Simulation summary

Calculations on the formation of CH3O* and H* from CH3OH* on the Ru(0001) slab with EtCp preadsorbed at a surface density of 1.3 nm⁻² (periodic surface cell of 1.59 square nanometres) with rev-vdW-DF2 (remark: this method missed its lab check on clean surfaces' barriers; the clean surface's cell may differ in width) yield a difference in gas-referenced transition-state energy between the covered and clean surfaces (covered − clean) of -0.09 eV.

Calculations on the reaction of adsorbed MoO2Cl2 with adsorbed H to give adsorbed MoO2Cl and adsorbed HCl on Mo(110) pre-covered with 10.7 H atoms per nm² (periodic surface cell of 1.12 square nanometres) with rev-vdW-DF2 (remark: this method missed its lab check on clean surfaces' barriers; only an estimate, as no saddle converged; the clean surface's value is doubtful) yield a difference in gas-referenced transition-state energy between the covered and clean surfaces (covered − clean) of 0.79 eV.